DD-RSH-CAM predicts that a B atom occupying an O lattice site (B_O) in rhombohedral YOF [R-3m] (remark: this charge state isn't settled) has a distance from the B atom to its nearest neighbour, Y (charge -1) of 2.32 Å, a displacement of the B atom from the lattice site (charge -1) of 0.10 Å, a distance from the B atom to its nearest neighbour, Y (charge -2) of 2.23 Å, a displacement of the B atom from the lattice site (charge -2) of 0.05 Å, a distance from the B atom to its nearest neighbour, Y (charge -3) of 2.25 Å and a displacement of the B atom from the lattice site (charge -3) of 0.07 Å.